First-principles data

compound, symmetry, case, functional, calculated energy band gap [eV]
Al₃NiO₆, "P1, triclinic", -, HSE06, 2.27
BiCu₈, "P3̄1m, trigonal", NM calculation, optB86b-vdW, 0.00
NbHfSi₂, "Pbam, orthorhombic", -, r²SCAN, 0.00
MgB2O4, C2/c, -, HSE06, 7.65